Formula	Symmetry	Case	Functional	Work function Φ [eV]
Mg2Ru2Sn (1 0 0) surface	P4/mbm, #127	t_film = 13.2 Å	SG4	3.82